Compound & System & Method & Remark & Initial-state contribution to the O 1s binding energy shift from the average over O atoms in the defect-free film [eV] \\
\hline
a-InGaZnO$_4$ cooled at a rate of 270 × 10¹² K/s & O atom (neighbours Zn at 1.97 Å (which has 4 O), In at 2.07 Å (5 O), Zn at 2.07 Å (4 O), In at 2.20 Å (5 O)), defect-free, melt-quenched sample 5 & r2SCAN & not checked against measurements; a learned potential made the glass & 0.61 \\